Simulation summary

When C6H6N4O2 [P-1] (-3% equibiaxial strain in (001)) is calculated with HSE06+D3, the longest distance from N to its first shell of neighbours is 1.332 Å and the strain normal to the (001) plane is 3.487 %.